Simulation summary

PBEsol on rescaled r2SCAN geometries run on cobalt aluminide (Pm-3m), Br bound to the Al vacancy, Br next to 8 Co and 6 Al (remark: not checked against measurements; run without spin, though r2SCAN would give the crystal moments; the small cell strains the interstitial, raising its energy) finished: interstitial Br–vacancy binding energy without zero-point correction (positive = attractive) = 7.53 eV, E_b(Br–vacancy) for interstitial Br (positive = bound, incl. r²SCAN ZPE) = 7.57 eV
RPBE on rescaled r2SCAN geometries run on rhodium aluminide (Pm-3m), Br bound to the Rh vacancy, Br next to 8 Al and 6 Rh (remark: not checked against measurements; the small cell strains the interstitial, raising its energy) finished: interstitial Br–vacancy binding energy without zero-point correction (positive = attractive) = 4.82 eV, E_b(Br–vacancy) for interstitial Br (positive = bound, incl. r²SCAN ZPE) = 4.85 eV
r2SCAN run on ditantalum nitride (P-31m), Br bound to the N vacancy, the lowest of the inequivalent N sites, Br next to 6 Ta and 3 N (remark: not checked against measurements; the lowest interstitial has a host atom off its site, which may take a high barrier to reach; in the undisturbed crystal it would dissolve less, bind to vacancies more strongly and perhaps move faster; the small cell strains the interstitial, raising its energy) finished: interstitial Br–vacancy binding energy without zero-point correction (positive = attractive) = 2.31 eV, E_b of interstitial Br to the vacancy (with ZPE, E_b > 0 for attraction) = 2.30 eV
r2SCAN+rVV10 on rescaled r2SCAN geometries run on purple plague (Fm-3m), Br bound to the Al vacancy, Br next to 4 Au and 6 Al (remark: not checked against measurements; the lowest interstitial has a host atom off its site, which may take a high barrier to reach; in the undisturbed crystal it would dissolve less, bind to vacancies much more strongly and perhaps move faster) finished: interstitial Br–vacancy binding energy without zero-point correction (positive = attractive) = 2.63 eV, E_b(Br–vacancy) for interstitial Br (positive = bound, incl. r²SCAN ZPE) = 2.63 eV
RPBE on rescaled r2SCAN geometries run on molybdenum mononitride (Pnma), Br bound to the N vacancy, Br next to 6 Mo and 8 N (remark: not checked against measurements; the small cell strains the interstitial, raising its energy) finished: interstitial Br–vacancy binding energy without zero-point correction (positive = attractive) = 3.59 eV, E_b(Br–vacancy) for interstitial Br (positive = bound, incl. r²SCAN ZPE) = 3.58 eV